First-principles data

NiCoS$_2$ (No. 115) by r2SCAN+rVV10 (remark: not the ground state) -> calculated density 4.674 g/cc, mean nearest-neighbour distance 2.201 Å, a-axis length 3.627 Å, cell parameter along the c axis 4.908 Å, mean bond length between the Ni site and its 4 nearest neighbours 2.201 Å
Li$_5$NCl$_2$ (No. 71) by DFT-PBEsol -> calculated density 1.646 g/cc, mean nearest-neighbour distance 2.055 Å, a-axis length 3.768 Å, cell length b 5.678 Å, cell parameter along the c axis 11.28 Å, mean bond length between the Cl site and its 6 nearest neighbours 2.529 Å
MoZr$_2$TiN$_4$ (No. 65) by DFT (r2SCAN) -> calculated density 7.239 g/cc, mean nearest-neighbour distance 2.178 Å, mean bond length between the Mo site and its 6 nearest neighbours 2.298 Å
CaBeSe$_2$ (No. 122) by DFT (r2SCAN) -> calculated density 3.874 g/cc, mean nearest-neighbour distance 2.410 Å, a-axis length 6.593 Å, cell parameter along the c axis 8.166 Å, mean bond length between the Ca site and its 4 nearest neighbours 2.905 Å
HfPbO$_4$ (No. 88) by DFT (r2SCAN) -> calculated density 10.36 g/cc, mean nearest-neighbour distance 2.093 Å, a-axis length 5.195 Å, cell parameter along the c axis 10.69 Å, average bond length from Pb to its 6 closest atoms 2.279 Å
Sn$_4$SSe$_3$ (No. 166) by DFT-PBEsol -> calculated density 6.021 g/cc, mean nearest-neighbour distance 2.939 Å, a-axis length 4.172 Å, cell parameter along the c axis 40.82 Å, mean bond length between the Sn site and its 6 nearest neighbours 2.949 Å
CrSeTe (No. 156) by r2SCAN+rVV10 -> calculated density 6.151 g/cc, mean nearest-neighbour distance 2.556 Å, a-axis length 3.621 Å, cell parameter along the c axis 6.147 Å, mean bond length between the Cr site and its 6 nearest neighbours 2.601 Å
Ti2MnVPt4 (Cmmm, no. 65) by DFT (r2SCAN) -> calculated density 13.62 g/cc, mean nearest-neighbour distance 2.747 Å, a-axis length 5.621 Å, cell length b 7.618 Å, cell parameter along the c axis 5.592 Å, mean bond length between the Ti site and its 12 nearest neighbours 2.767 Å